First-principles data

GeScTe3 (P21/m, monoclinic), nanosheet, 2L by r2SCAN+rVV10 -> mean density of states in a window of roughly ±0.2 eV centred on E_F 0.360 states/eV per atom
CHf6N5 (P2/m, monoclinic) by r2SCAN+rVV10 -> mean density of states in a window of roughly ±0.4 eV centred on E_F 0.250 states/eV per atom
TiS (titanium monosulfide) (P-6m2, hexagonal) by HSE -> mean density of states in a window of roughly ±0.4 eV centred on E_F 0.133 states/eV per atom
Fe5Ge2RuSiTi3 (Cm, monoclinic) by GGA-PBEsol -> bulk modulus K 241 GPa
Cd2SiGeO6 (R3) by AM05 -> cell volume per atom 11.0 Å³/atom
I6Li2Pd (P-31m, trigonal), nanosheet, 2L by rev-vdW-DF2 -> energy of cleavage 0.20 J/m2
Ba3Bi2FeO9 (P-3m1, trigonal) by HSE -> mean density of states in a window of roughly ±0.4 eV centred on E_F 0.064 states/eV per atom, DOS spin polarization near E_F -40.14 %, maximum local spin moment 4.093 Bohr magnetons
chalcopyrite cadmium tin arsenide by rev-vdW-DF2 -> VRH shear modulus G 21.18 GPa, isotropic Young's modulus in the Voigt–Reuss–Hill (VRH) scheme 55.28 GPa, elastic modulus C11 65.88 GPa, elastic modulus C12 38.70 GPa, elastic modulus C13 38.02 GPa, elastic modulus C33 64.48 GPa [observed: Young's modulus = 75.3 GPa]